DFT results

DD-PBE0 on HSE06 geometries run on alpha-quartz SiO2 [P3221], B on Si's site next to Mg on Si's site, charge 0, spin 1/2, about C1 symmetry, nucleus: O with 1 O at 1.33 Å and 1 Mg at 2.12 Å, part of the defect and with the most spin finished: isotropic part of the ¹⁷O hyperfine tensor = -70.6 MHz, axial component of the ¹⁷O hyperfine tensor, (A∥ − A_iso)/2 = -118 MHz, ¹⁷O NQCC = 18.3 MHz, N↑ − N↓ in the atom's Voronoi cell = 0.688 electrons